First-principles data

Task: estimate the DFT-r2SCAN result for enargite-type Cu3PSe4(2 1 0).
Answer: surface energy γ 0.31 J m⁻²

Task: estimate the DFT-r2SCAN result for a (1 1 1)-oriented surface of Nb-Ru compound Nb5Ru (space group Cmmm, no. 65).
Answer: surface energy γ 2.71 J m⁻²

Q: What does DFT-r2SCAN give for a (0 1 0)-oriented surface of potassium gadolinium molybdenum oxide KGdMo2O8 (space group Pbcn, no. 60)?
A: The surface energy γ is 0.25 J m⁻².

Task: estimate the r2SCAN+rVV10 result for the (211) surface of Y3Cu3Sb4 (space group I-43d) (remark: may be polar).
Answer: surface energy γ 1.27 J m⁻²